According to PBE+D3, a 2D sheet of InGaSSe (space group R3m) (2 ML) (remark: doubtful) has an ionization potential (IP) of 6.17 eV.
According to PBE+D3(BJ), a 2D sheet of BiSbSeTe2 (space group R3m) (1-layer slab) (remark: doubtful) has an ionization potential (IP) of 5.08 eV.
According to HSE06, a (11-20)-oriented surface of Cd3SSeTe (space group P3m1) (t_film = 6.6 Å) has an ionization potential (IP) of 6.13 eV.
According to HSE06@PBE, a (100)-oriented surface of SiO2 (space group Pna2_1) (t_film = 5.1 Å) has an ionization potential (IP) of 9.76 eV. Experimentally, SiO2 (amorphous) has an ionisation energy of 9.4 eV.